Calculated properties

r2SCAN meta-GGA run on KBeScSe3 (Cmcm) finished: effective mass of electrons = 0.80 m_0
r2SCAN meta-GGA run on chalcopyrite magnesium silicon diphosphide finished: effective mass of electrons = 0.36 m_0
r2SCAN+rVV10 run on Na₂PaPo₃ (C2/m) finished: effective mass of electrons = 15.00 m_0
r2SCAN meta-GGA run on K₂NaNpF₆ (P2₁/c) finished: effective mass of electrons = 0.63 m_0
r2SCAN+rVV10 run on TaAsPCl₁₃ (Cmc2₁) finished: effective mass of electrons = 21.00 m_0
r2SCAN meta-GGA run on rubidium strontium fluoride (P4/mbm) finished: effective mass of electrons = 0.53 m_0
r2SCAN+rVV10 run on C₈H₂₄N₄P₄ (I4₁/a) finished: effective mass of electrons = 0.65 m_0
r2SCAN+U run on LiVPO₄ (Cmcm) finished: effective mass of electrons = 1.40 m_0
r2SCAN+rVV10 run on Ba₅TeSe₄ (Immm) finished: effective mass of electrons = 0.43 m_0
r2SCAN meta-GGA run on sodium aurate (Cmcm) finished: effective mass of electrons = 0.82 m_0
r2SCAN+rVV10 run on orthorhombic antimony(III) selenide finished: effective mass of electrons = 0.18 m_0 [measured: electron mass 2.2 m_e]
r2SCAN meta-GGA run on Na3GaF6 (P21/c) finished: effective mass of electrons = 0.58 m_0
r2SCAN+rVV10 run on C₃₃H₂₄N₄ (P1) finished: effective mass of electrons = 3.40 m_0
r2SCAN meta-GGA run on Li₂InIO₆ (R3) finished: effective mass of electrons = 0.51 m_0
r2SCAN+U run on HoCrTeO₆ (P3̄1c) finished: effective mass of electrons = 0.90 m_0
HSE06 hybrid DFT run on BaIr2O6 (P-31m) finished: effective mass of electrons = 1.50 m_0